DFT results

near-interfacial V_O defect with one F atom added, a-Al2O3 on a-InGaZnO4, 2.0 Å into the amorphous Al2O3 from interface 2 | HSE (remark: one site in one model; shallow levels aren't counted) | most stable charge state over the full E_F range of the a-InGaZnO4 bandgap 1 e
near-interfacial V_O defect with one F atom added, a-SiO2 on a-InGaZnO4, 0.3 Å into the amorphous SiO2 from interface 1 | HISS (remark: one site in one model; shallow levels aren't counted) | most stable charge state over the full E_F range of the a-InGaZnO4 bandgap 1 e